Relaxed structures from a DFT study of one P atom on free-standing monolayer 1H-WSe2 with two Se vacancies, one in each face and as close as they can be

They can include metastable forms, forms that only their symmetry keeps from distorting, and reference structures, such as a clean host or a free molecule. Many lattices were held, and may come from another functional. Learned potentials proposed many of the starting structures, and made any amorphous part.

A sheet (1 P, 52 Se and 27 W atoms, net moment 1 μB), relaxed in r2SCAN+rVV10:
80
Lattice="14.869 8.5846 0 -14.869 8.5846 0 0 0 17" pbc="T T F"
Se -1.61 2.768 6.828
Se 1.582 2.775 6.828
Se 4.92 2.854 6.786
Se -6.639 5.727 6.786
Se -3.309 5.71 6.78
Se -0.018 5.69 6.804
Se 3.269 5.706 6.786
Se 6.594 5.73 6.784
Se 9.925 5.743 6.803
Se -11.708 8.586 6.837
Se -8.315 8.589 6.788
Se -4.978 8.586 6.786
Se -1.672 8.583 6.785
Se 1.63 8.589 6.785
Se 4.937 8.591 6.786
Se 8.263 8.584 6.781
Se 11.664 8.584 6.828
Se 9.915 11.437 6.789
Se -6.631 11.452 6.784
Se -3.313 11.474 6.787
Se -0.019 11.468 6.787
Se 3.267 11.478 6.789
Se 6.584 11.459 6.786
Se 4.898 14.333 6.807
Se -1.617 14.401 6.83
Se 1.574 14.416 6.838
W -3.303 3.808 8.448
W 6.582 3.82 8.445
W -4.973 6.666 8.443
W -1.67 6.669 8.45
W 4.93 6.672 8.442
W 8.252 6.685 8.449
W -6.642 9.54 8.443
W -0.023 9.546 8.446
W 6.602 9.546 8.443
W 9.913 9.529 8.449
W -3.321 9.552 8.442
W 3.281 9.554 8.443
W 8.249 12.399 8.444
W 1.479 0.891 8.54
W -0.015 3.782 8.483
W 3.271 3.795 8.452
W -8.294 6.686 8.453
W 1.629 6.678 8.451
W 11.579 6.693 8.483
W 13.384 9.437 8.515
W -9.966 9.544 8.457
W -4.976 12.407 8.45
W -1.656 12.427 8.454
W 1.613 12.431 8.459
W 4.926 12.412 8.453
W 3.253 15.283 8.492
W -0.035 15.426 8.545
Se -1.66 2.805 10.128
Se 1.63 2.822 10.15
Se 4.93 2.862 10.11
Se -6.63 5.724 10.105
Se -3.32 5.715 10.113
Se -0.017 5.719 10.12
Se 3.278 5.715 10.108
Se 6.587 5.729 10.105
Se 9.9 5.728 10.12
Se -11.638 8.614 10.147
Se -8.298 8.595 10.112
Se -4.978 8.585 10.097
Se -1.675 8.589 10.105
Se 1.632 8.594 10.107
Se 4.938 8.59 10.097
Se 8.252 8.591 10.112
Se 11.604 8.609 10.125
Se -6.635 11.448 10.106
Se 9.909 11.44 10.102
Se -3.317 11.46 10.108
Se -0.021 11.454 10.113
Se 3.271 11.461 10.112
Se 6.591 11.452 10.106
Se 4.931 14.315 10.126
P 14.858 8.581 10.22
Se -1.636 14.333 10.152
Se 1.587 14.341 10.151

A sheet (1 P, 52 Se and 27 W atoms, net moment 1 μB), relaxed in r2SCAN+rVV10:
80
Lattice="14.869 8.5846 0 -14.869 8.5846 0 0 0 17" pbc="T T F"
Se -1.577 2.719 5.849
Se 1.629 2.712 5.794
Se -9.928 5.73 5.792
Se -6.593 5.714 5.795
Se -3.272 5.685 5.788
Se 0.027 5.679 5.787
Se 3.314 5.676 5.798
Se 6.638 5.717 5.793
Se -11.685 8.592 5.803
Se -8.279 8.58 5.791
Se -4.936 8.577 5.794
Se -1.628 8.561 5.801
Se 1.675 8.565 5.796
Se 4.981 8.574 5.798
Se 8.33 8.581 5.8
Se 11.734 8.582 5.79
Se -9.905 11.428 5.791
Se -6.583 11.44 5.793
Se 0.022 11.447 5.791
Se 6.623 11.437 5.793
Se 9.944 11.422 5.787
Se -3.259 11.459 5.791
Se 3.3 11.462 5.794
Se -4.904 14.311 5.791
Se -1.549 14.4 5.797
Se 1.587 14.409 5.795
W 0.062 3.765 7.446
W -8.264 6.672 7.449
W -4.925 6.662 7.449
W -6.604 9.526 7.45
W -4.918 12.401 7.45
W -1.603 12.43 7.45
W -3.232 15.277 7.45
W 0.01 15.533 7.443
W -3.299 3.779 7.455
W 3.3 3.751 7.454
W -1.624 6.634 7.457
W 1.666 6.645 7.456
W -11.6 6.697 7.45
W 4.973 6.655 7.452
W 8.306 6.669 7.452
W 13.488 9.312 7.452
W -13.44 9.388 7.454
W -9.947 9.53 7.451
W -3.279 9.539 7.452
W 0.025 9.53 7.454
W 3.322 9.539 7.453
W 6.648 9.527 7.453
W 10.009 9.53 7.457
W -8.243 12.389 7.451
W 1.642 12.437 7.45
W 4.961 12.403 7.45
W 8.284 12.38 7.45
Se -1.596 2.729 9.056
Se 1.625 2.724 9.112
Se -9.927 5.731 9.108
Se -6.595 5.715 9.104
Se -3.281 5.692 9.119
Se 0.026 5.67 9.121
Se 3.316 5.677 9.11
Se 6.639 5.715 9.11
Se -11.684 8.592 9.102
Se -8.278 8.579 9.109
Se -4.939 8.577 9.107
Se -1.629 8.563 9.109
Se 1.676 8.567 9.112
Se 4.982 8.574 9.108
Se 8.328 8.579 9.108
Se 11.746 8.581 9.117
Se -9.903 11.427 9.112
Se -6.582 11.439 9.107
Se 6.622 11.439 9.109
Se 9.934 11.424 9.122
Se -3.259 11.461 9.11
Se 0.022 11.451 9.112
Se 3.3 11.465 9.109
Se -4.902 14.311 9.109
Se -1.548 14.403 9.098
Se 1.582 14.411 9.098
P -1.803 2.87 11.213

A sheet (1 P, 52 Se and 27 W atoms, net moment 1 μB), relaxed in r2SCAN+rVV10:
80
Lattice="14.869 8.5846 0 -14.869 8.5846 0 0 0 17" pbc="T T F"
Se -4.945 2.853 6.819
Se 4.942 2.854 6.819
Se -9.951 5.745 6.837
Se -6.619 5.724 6.809
Se -3.296 5.705 6.812
Se -0.001 5.68 6.837
Se 3.294 5.705 6.812
Se 6.616 5.724 6.808
Se 9.949 5.744 6.838
Se -8.282 8.586 6.812
Se -4.958 8.585 6.807
Se -1.65 8.577 6.808
Se 1.648 8.577 6.808
Se 4.955 8.584 6.806
Se 8.279 8.585 6.811
Se -6.605 11.453 6.809
Se -3.295 11.463 6.812
Se -0.001 11.462 6.819
Se 3.292 11.463 6.811
Se 6.601 11.453 6.809
Se -1.609 2.791 6.853
Se 1.608 2.792 6.853
Se -11.648 8.582 6.853
Se 11.645 8.581 6.853
Se -1.615 14.379 6.852
Se 1.612 14.381 6.853
W -6.612 3.816 8.471
W -3.291 3.803 8.483
W 0 3.773 8.52
W 3.289 3.804 8.483
W 6.609 3.816 8.471
W -11.603 6.698 8.519
W -8.268 6.683 8.477
W -4.957 6.671 8.467
W -1.655 6.669 8.477
W 1.653 6.669 8.477
W 4.954 6.671 8.467
W 8.265 6.683 8.477
W 11.601 6.698 8.519
W -9.931 9.532 8.483
W -6.616 9.54 8.467
W -3.301 9.543 8.467
W -0.001 9.536 8.471
W 3.298 9.543 8.467
W 6.613 9.54 8.467
W 9.928 9.531 8.483
W -4.949 12.402 8.477
W -1.651 12.418 8.483
W 1.648 12.418 8.483
W 4.946 12.402 8.477
W 1.622 0.937 8.573
W 13.245 9.52 8.572
W -0.002 15.296 8.572
P -0.001 0 9.981
Se -4.96 2.862 10.134
Se 4.958 2.863 10.134
Se -9.915 5.724 10.145
Se -6.611 5.724 10.132
Se -3.309 5.721 10.137
Se -0.001 5.722 10.145
Se 3.307 5.721 10.137
Se 6.608 5.724 10.132
Se 9.913 5.724 10.145
Se -8.262 8.589 10.138
Se -4.958 8.585 10.124
Se -1.654 8.584 10.132
Se 1.652 8.584 10.132
Se 4.955 8.584 10.124
Se 8.259 8.588 10.138
Se -6.609 11.446 10.132
Se -3.302 11.444 10.138
Se -0.001 11.444 10.133
Se 3.299 11.444 10.137
Se 6.606 11.446 10.132
Se -1.668 2.848 10.193
Se 1.667 2.849 10.194
Se -11.569 8.604 10.193
Se 11.567 8.603 10.193
Se -1.635 14.301 10.193
Se 1.632 14.301 10.193
